amorphous SiO2 film surface with an areal OH density of 4.1/nm², reaction RuCpEt(CO)2 → Ru(C5H5)Et(CO)* + CO (RuCpEt(CO)2 = dicarbonyl(cyclopentadienyl)(ethyl)ruthenium) at a full inhibitor layer of (dimethylamino)trimethylsilane (bound by SiMe3(NMe2) + H* → SiC3H9* + C2H7N; 2.8 per nm²), less one molecule per cell,, 1.45 nm² cell, gas at 10 Pa by transition-state theory on rev-vdW-DF2//r2SCAN+rVV10 (remark: not checked against measurements; one patch of a glass that a learned potential made; the slab has a lower form; with estimated vibrations) => log10 of the rate constant from the adsorbed state in s⁻¹ at 250 °C -9.9